DFT results

clean Cu(111) vs. methylated amorphous SiO$_2$ as a proxy for SiOCH, with Si-CH$_3$ and OH densities of 2.8 and 1.4 nm⁻², initial uptake of RuO4 after the inhibitor acetic acid (100 Pa; a layer with a one-molecule gap in each cell wherever it stays, which leaves SiOCH with none), partial pressure of the precursor: 10 Pa | transition-state theory on optB88-vdW//r²SCAN+rVV10 (no better than guessing on published processes) (remark: r2SCAN+rVV10 missed its lab check on sticking probabilities; first steps on ideal surfaces, not a film's selectivity; one patch of a glass that a learned potential made; the limits are for a further step that takes 1 s or no time; the slab may have a lower form; this approach missed its lab check on selectivity; uptake on Cu(111) is rough; uptake on SiOCH may be too low) | lower limit of log_10[R$_{uptake}$(Cu(111))/R$_{uptake}$(SiOCH)] at 250 °C -0.8 | lower limit of log_10[R$_{uptake}$(Cu(111))/R$_{uptake}$(SiOCH)] at 350 °C -2.6 | upper end of the range of log10(rate on Cu(111) / rate on SiOCH) for uptake at 250 °C 10.5 | upper end of the range of log10(rate on Cu(111) / rate on SiOCH) for uptake at 350 °C 9.5